SmSF (P4/nmm) by r2SCAN -> total magnetic moment per atom 1.67 μ_B/atom
Fe4Ni, film with its surfaces parallel to the (10-11) planes, ≈8-Å-thick layer, film plane {733} in the underlying cubic frame by PBEsol -> total magnetic moment per atom 2.14 μ_B/atom
CoPtCu4 (P-3m1) by r2SCAN+rVV10 -> total magnetic moment per atom 0.30 μ_B/atom
Rb2CdF2Cl2, film with its surfaces parallel to the (100) planes, film thickness ~9 Å, plane indexed on the ordered lattice, Cu replacing the outermost Cd atoms by r2SCAN -> total magnetic moment per atom 0.07 μ_B/atom
Sr2RuCuO6 (I4/m), (100) surface, 10.5 Å film by r2SCAN -> total magnetic moment per atom 0.19 μ_B/atom
CrFe3Sb4 (P-3m1), (10-10)-oriented surface, film 10.2 angstroms in thickness by HSE06 -> total magnetic moment per atom 1.38 μ_B/atom
Sc2MnRh3 (P-3m1) by HSE06 -> total magnetic moment per atom 0.76 μ_B/atom
FeCo4 (I4/m), (100)-oriented surface, film 9.4 angstroms in thickness by PBEsol -> total magnetic moment per atom 1.90 μ_B/atom
Cu2MoBr6 (R-3) by LDA -> total magnetic moment per atom 0.22 μ_B/atom
Ba2Sr2Zn, film with its surfaces parallel to the (001) planes, film thickness ~13 Å, plane indexed on the ordered lattice, Eu replacing the outermost Sr atoms by HSE12s -> total magnetic moment per atom 3.10 μ_B/atom
Pt5NiCu4 (P4/mmm), (110)-oriented surface, film 3.8 angstroms in thickness by PBEsol -> total magnetic moment per atom 0.16 μ_B/atom
cerium sesquisulfide (Pnma), (010)-oriented surface, film 7.9 angstroms in thickness by PBEsol -> total magnetic moment per atom 0.40 μ_B/atom
Fe6Co5Ni (P-3m1), (10-10) surface, 10.3 Å film by LDA -> total magnetic moment per atom 2.12 μ_B/atom
MnCoPt2Ni2 (P2/m) by HSE06 -> total magnetic moment per atom 1.46 μ_B/atom
Cs2IrClBr5 (I4mm), (100)-oriented surface, film 7.4 angstroms in thickness by r2SCAN -> total magnetic moment per atom 0.11 μ_B/atom
LaScTi2O6 (R3) by LDA -> total magnetic moment per atom 0.20 μ_B/atom